First-principles data

orthorhombic ZnSbS in Pnma, No. 62 by r²SCAN -> heat of formation -0.36 eV per atom